Calculated properties

According to PBEsol, NiVAs2 in Pmn21 (-1.6% uniaxial strain along [100]) has a volume of 14.2 Å³ per atom.